DFT results

When an O atom (bonded to 1 In and 2 Zn; to 1 In, 1 Ga and 2 Zn without the defect; 3.88 Å from the defect) at an O vacancy (charge 0; the missing O was bonded to 1 In, 1 Ga and 1 Zn; nearest metals In at 1.8 Å, Zn at 1.9 Å, Ga at 2.3 Å, In at 2.9 Å and In at 3.5 Å) in amorphous InGaZnO$_{4}$ (a-InGaZnO$_{4}$) is calculated with HSE06 on r²SCAN geometries (remark: such values missed their lab check; a learned potential made the glass), the ¹⁷O quadrupolar coupling constant C_Q is -2.83 MHz.